First-principles data

crystal	method	remark	Zr_Al–V_Al pair migration barrier along [001] [eV]	Zr_Al–V_Al pair migration barrier along [1-20] [eV]	migration activation energy E_m of interstitial(cy) Zr parallel to [001] [eV]
Zr diffusion along the Σ5(210)[001] STGB in fcc Al	RPBE	the same calculation in r2SCAN missed its lab check	0.90	1.13	1.11